According to transition-state theory on rev-vdW-DF2//r2SCAN+rVV10, the reaction O-H* + MoO2Cl2 → O-MoO2Cl* + HCl at a full inhibitor layer of butylphosphonic acid (bound by BuPO3H2 + OH* → PC4H10O3* + H2O; 3.3 per nm²), less one molecule per cell, on a-HfO<sub>2</sub> with a surface OH coverage of 6.7 per nm² (A = 1.19 nm², P = 10 Pa) (remark: not checked against measurements; one patch of a glass that a learned potential made; with estimated vibrations) has a log10 of the site-normalized net reaction rate in s⁻¹ at 250 °C, with competing channels neglected of -0.8, a log10 of the site-normalized net reaction rate in s⁻¹ at 400 °C, with competing channels neglected of -0.8 and a log10 of the site-normalized net reaction rate in s⁻¹ at 550 °C, with competing channels neglected of -0.8.
At the transition-state theory on r2SCAN+rVV10 level, the reaction HfCpCl3 → Hf(C5H5)Cl2* + Cl* (HfCpCl3 = trichloro(cyclopentadienyl)hafnium) on bare molybdenum(110) (A = 1.12 nm², P = 10 Pa) (remark: this method missed its lab check on sticking probabilities; an upper limit; no saddle was found; the adsorbed molecule has a nearly broken bond) shows a log10 of the site-normalized net reaction rate in s⁻¹ at 150 °C, with competing channels neglected of 4.1, a log10 of the site-normalized net reaction rate in s⁻¹ at 250 °C, with competing channels neglected of 4.1, a log10 of the site-normalized net reaction rate in s⁻¹ at 350 °C, with competing channels neglected of 4.1 and a log10 of the site-normalized net reaction rate in s⁻¹ at 450 °C, with competing channels neglected of 4.0.
At the transition-state theory on HSE06-D3(BJ)//r2SCAN+rVV10 level, the reaction Ru(tmm)(CO)3 → Ru(tmm)(CO)2* + CO (Ru(tmm)(CO)3 = tricarbonyl(trimethylenemethane)ruthenium) at a full inhibitor layer of butanethiol (bound by BuSH + OH* → C4H9S* + H2O; 3.1 per nm²) on a-Ta<sub>2</sub>O<sub>5</sub> with a surface OH coverage of 4.7 per nm² (A = 1.27 nm², P = 10 Pa) (remark: not checked against measurements; from a constrained structure, not a true saddle; one patch of a glass that a learned potential made; the slab has a lower form; with estimated vibrations) shows a log10 of the site-normalized net reaction rate in s⁻¹ at 150 °C, with competing channels neglected of -15.7, a log10 of the site-normalized net reaction rate in s⁻¹ at 250 °C, with competing channels neglected of -12.8 and a log10 of the site-normalized net reaction rate in s⁻¹ at 350 °C, with competing channels neglected of -10.9.
According to transition-state theory on r2SCAN+rVV10, the reaction CHO2* + H2 → HCOOH + H* at a full inhibitor layer of HCOOH (bound by HCOOH → CHO2* + ½ H2; 7.6 per nm²) on bare ruthenium(0001) (A = 1.57 nm², P = 10 Pa) (remark: this method missed its lab check on layers' densities and losses) has a log10 of the site-normalized net reaction rate in s⁻¹ at 150 °C, with competing channels neglected of -5.3, a log10 of the site-normalized net reaction rate in s⁻¹ at 250 °C, with competing channels neglected of -3.3, a log10 of the site-normalized net reaction rate in s⁻¹ at 350 °C, with competing channels neglected of -2.3 and a log10 of the site-normalized net reaction rate in s⁻¹ at 450 °C, with competing channels neglected of -1.6.